Computed values

Task: estimate the r2SCAN result for YBi2O4F (P4/mmm).
Answer: average Bader volume per Y atom 11.8 Å^3, average Bader volume per Bi atom 20.3 Å^3, average Bader volume per O atom 13.2 Å^3 and average Bader volume per F atom 18.2 Å^3

Q: What does r2SCAN give for FrY2F7 (Cmmm)?
A: The average Bader volume per Fr atom is 39.0 Å^3, the average Bader volume per Y atom is 12.1 Å^3 and the average Bader volume per F atom is 16.4 Å^3.

Task: estimate the r2SCAN result for BaSc4In5 (P4/mmm).
Answer: average Bader volume per Ba atom 28.7 Å^3, average Bader volume per Sc atom 13.7 Å^3 and average Bader volume per In atom 33.2 Å^3

Task: estimate the r2SCAN result for YNi2Zn10 (Cmcm).
Answer: average Bader volume per Y atom 15.3 Å^3, average Bader volume per Ni atom 13.7 Å^3 and average Bader volume per Zn atom 14.4 Å^3

Q: What does r2SCAN give for La4CoSn (C2/m)?
A: The average Bader volume per La atom is 28.6 Å^3, the average Bader volume per Co atom is 21.1 Å^3 and the average Bader volume per Sn atom is 44.6 Å^3.

Q: What does r2SCAN give for PdPt5As (P4/mmm)?
A: The average Bader volume per Pd atom is 14.0 Å^3, the average Bader volume per Pt atom is 17.0 Å^3 and the average Bader volume per As atom is 12.4 Å^3.

Q: What does r2SCAN give for BaSrGa4O8 (P-31m)?
A: The average Bader volume per Ba atom is 23.8 Å^3, the average Bader volume per Sr atom is 17.5 Å^3, the average Bader volume per Ga atom is 8.8 Å^3 and the average Bader volume per O atom is 15.9 Å^3.

Q: What does r2SCAN+U+rVV10 give for VO(H2PO2)2·H2O (C2/c)?
A: The average Bader volume per V atom is 7.3 Å^3, the average Bader volume per H atom is 6.4 Å^3, the average Bader volume per P atom is 4.7 Å^3 and the average Bader volume per O atom is 15.6 Å^3.

Q: What does r2SCAN give for LaYNiRh (Amm2)?
A: The average Bader volume per La atom is 22.8 Å^3, the average Bader volume per Y atom is 16.5 Å^3, the average Bader volume per Ni atom is 21.4 Å^3 and the average Bader volume per Rh atom is 26.7 Å^3.

Q: What does r2SCAN give for Cu2Au5Si (Cmcm)?
A: The average Bader volume per Cu atom is 11.4 Å^3, the average Bader volume per Au atom is 18.3 Å^3 and the average Bader volume per Si atom is 11.3 Å^3.

Q: What does r2SCAN give for Y2MgNi2 (Cmmm)?
A: The average Bader volume per Y atom is 17.8 Å^3, the average Bader volume per Mg atom is 20.7 Å^3 and the average Bader volume per Ni atom is 24.0 Å^3.

Task: estimate the r2SCAN result for Hf3Au4Ge2 (P-62m).
Answer: average Bader volume per Hf atom 14.3 Å^3, average Bader volume per Au atom 20.9 Å^3 and average Bader volume per Ge atom 18.8 Å^3

Task: estimate the r2SCAN+U result for PaNp2O6 (Immm).
Answer: average Bader volume per Pa atom 15.1 Å^3, average Bader volume per Np atom 16.4 Å^3 and average Bader volume per O atom 12.4 Å^3

Task: estimate the r2SCAN+rVV10 result for CaSn3Se4 (Pm).
Answer: average Bader volume per Ca atom 14.4 Å^3, average Bader volume per Sn atom 23.9 Å^3 and average Bader volume per Se atom 32.2 Å^3

Task: estimate the r2SCAN result for TmNiGe2 (Cmcm).
Answer: average Bader volume per Tm atom 15.6 Å^3, average Bader volume per Ni atom 14.2 Å^3 and average Bader volume per Ge atom 19.2 Å^3

Task: estimate the r2SCAN result for MnPd3Al4 (P4/mmm).
Answer: average Bader volume per Mn atom 16.2 Å^3, average Bader volume per Pd atom 21.7 Å^3 and average Bader volume per Al atom 8.0 Å^3